Computed values

r²SCAN+rVV10 predicts that a shorted capacitor of wurtzite AlN (0001) between Ni-ended NiSi2(001) electrodes (8 cation planes thick, fluorite-type NiSi2 strained to fit the film, abrupt single-domain model, polarized from bottom to top, with one N vacancy in the outermost layer at the bottom interface, one per 75 Å², neutral cell, planes counted from the interface that the polarization points away from) (remark: not checked against measurements; an electrode reconstructed) has a layer-resolved defect-induced band shift vs. EF (cation layer 1) of -0.21 eV, a layer-resolved defect-induced band shift vs. EF (cation layer 2) of -0.12 eV, a layer-resolved defect-induced band shift vs. EF (cation layer 3) of -0.09 eV, a layer-resolved defect-induced band shift vs. EF (cation layer 4) of -0.08 eV, a layer-resolved defect-induced band shift vs. EF (cation layer 5) of -0.06 eV and a layer-resolved defect-induced band shift vs. EF (cation layer 6) of -0.04 eV.